First-principles data

cubic perovskite SZO | PBE | lowest optical-branch frequency at the BZ center (negative for an imaginary mode): -66.74 cm^-1
Al3PAs2 (space group P3m1) | GFN1-xTB (tight binding) | lowest optical-branch frequency at the BZ center (negative for an imaginary mode): 45.49 cm^-1
NaCl-type yttrium monoselenide, -2% biaxial strain in the (001) plane | PBEsol | lowest optical-branch frequency at the BZ center (negative for an imaginary mode): 205.6 cm^-1
ordered Zr0.5Ti0.5O2 (space group I-4m2), +1% biaxial strain in the (001) plane | PBEsol+D3(BJ)-ATM | lowest optical-branch frequency at the BZ center (negative for an imaginary mode): -166.2 cm^-1 | mean electronic dielectric constant ε_∞: 5.598 | n_avg (long-wavelength limit, mean over directions): 2.366 | extraordinary minus ordinary refractive index: -0.149 [experiment: Zr0.5Ti0.5O2 (Pbcn): refractive index = 2.2 (film, at 500 nm)]
cubic SrTiO3 (space group Pm-3m) | PET-OMAD-S+D3(BJ) (machine-learned potential) | lowest optical-branch frequency at the BZ center (negative for an imaginary mode): 72.62 cm^-1
TlGaP2 (space group R3m) | PBEsol | lowest optical-branch frequency at the BZ center (negative for an imaginary mode): 50.18 cm^-1
Ge2BiIn3Te8 (space group Pm) | PET-OMAD-S (machine-learned potential) (remark: doubtful: it relaxed to a cell whose proportions differ from the given one's by over 8%) | lowest optical-branch frequency at the BZ center (negative for an imaginary mode): 18.61 cm^-1
CdI2-type tin(IV) selenide, at 6 GPa | PET-OMat-S+D3(BJ) (machine-learned potential) | lowest optical-branch frequency at the BZ center (negative for an imaginary mode): 155.6 cm^-1
ordered Cd0.75Zn0.25Se (space group Cm) | Stillinger-Weber (force field) | lowest optical-branch frequency at the BZ center (negative for an imaginary mode): 57.46 cm^-1
CsNaNiF4 (space group I4mm) | SevenNet-0 (machine-learned potential) | lowest optical-branch frequency at the BZ center (negative for an imaginary mode): 32.64 cm^-1
antiperovskite Cr3GaN, -3.6% biaxial strain in the (001) plane | SevenNet-0 (machine-learned potential) | lowest optical-branch frequency at the BZ center (negative for an imaginary mode): -26.59 cm^-1
InBSb2 (space group P-4m2) | PBEsol | lowest optical-branch frequency at the BZ center (negative for an imaginary mode): 37.71 cm^-1
bismuth sodium titanate (space group P4/mmm) | PBEsol | lowest optical-branch frequency at the BZ center (negative for an imaginary mode): -164.4 cm^-1
Li7Cu2N3 (space group R-3m) | PBE+D3 | lowest optical-branch frequency at the BZ center (negative for an imaginary mode): -200.7 cm^-1
ordered Sn0.125Si0.375Ge0.5 (space group Pmm2) | PBE | lowest optical-branch frequency at the BZ center (negative for an imaginary mode): 58.80 cm^-1
Sr2FeTeO6 (space group I4/m) | PET-OMat-S (machine-learned potential) | lowest optical-branch frequency at the BZ center (negative for an imaginary mode): -43.05 cm^-1
CdHg5S6 (space group Pm) | Stillinger-Weber (force field) | lowest optical-branch frequency at the BZ center (negative for an imaginary mode): 48.13 cm^-1
Cu3Al (space group P4/mmm), -1.5% uniaxial strain along [001] | EAM (force field) | lowest optical-branch frequency at the BZ center (negative for an imaginary mode): 165.4 cm^-1
lanthanum copper oxysulfide (space group P4/nmm), +1.5% biaxial strain in the (110) plane, other dimensions held | PBE | lowest optical-branch frequency at the BZ center (negative for an imaginary mode): 50.50 cm^-1 | mean electronic dielectric constant ε_∞: 7.337 | n_avg (long-wavelength limit, mean over directions): 2.709
PdCo2B (space group Pnma) | MACE-MPA-0 (machine-learned potential) | lowest optical-branch frequency at the BZ center (negative for an imaginary mode): 61.34 cm^-1
YSc2In2N5 (space group Imm2), +1.6% biaxial strain in the (001) plane, other dimensions held | PBEsol | lowest optical-branch frequency at the BZ center (negative for an imaginary mode): 88.85 cm^-1 | mean electronic dielectric constant ε_∞: 9.668 | n_avg (long-wavelength limit, mean over directions): 3.109
ordered Ta0.5Nb0.5C (space group P-6m2) | PET-OMat-S (machine-learned potential) | lowest optical-branch frequency at the BZ center (negative for an imaginary mode): 183.5 cm^-1
layered hexagonal scandium mononitride | PBE | lowest optical-branch frequency at the BZ center (negative for an imaginary mode): 225.3 cm^-1
antimony(III) telluride, two-dimensional (2D) nanosheet, +2% biaxial strain in its plane | PBE+D4 | lowest optical-branch frequency at the BZ center (negative for an imaginary mode): 47.95 cm^-1
Pb7Se6Te (space group C2/m) | LDA | lowest optical-branch frequency at the BZ center (negative for an imaginary mode): 29.85 cm^-1
2H-copper gallium oxide, +1.6% biaxial strain in the (0001) plane, other dimensions held | MACE-MPA-0+D3(BJ) (machine-learned potential) | lowest optical-branch frequency at the BZ center (negative for an imaginary mode): 45.13 cm^-1
LiAgPbN2 (space group P-4m2) | PBE | lowest optical-branch frequency at the BZ center (negative for an imaginary mode): 23.23 cm^-1
GeSi7 (space group Pm), +2.4% uniaxial strain along [001], other dimensions held | PBEsol | lowest optical-branch frequency at the BZ center (negative for an imaginary mode): 78.80 cm^-1
Mg2PdZn (space group P4/mmm), +0.5% uniaxial strain along [001] | revPBE | lowest optical-branch frequency at the BZ center (negative for an imaginary mode): 104.4 cm^-1
SrAg2Si2 (space group I4/mmm), +3% biaxial strain in the (001) plane | PET-MAD-S 1.6 (machine-learned potential) | lowest optical-branch frequency at the BZ center (negative for an imaginary mode): 75.70 cm^-1
PbSrTi2O6 (space group P4mm) | SevenNet-0 (machine-learned potential) | lowest optical-branch frequency at the BZ center (negative for an imaginary mode): -76.17 cm^-1
ScGaTe3 (space group P3m1) | PBE+D3(BJ) | lowest optical-branch frequency at the BZ center (negative for an imaginary mode): -30.91 cm^-1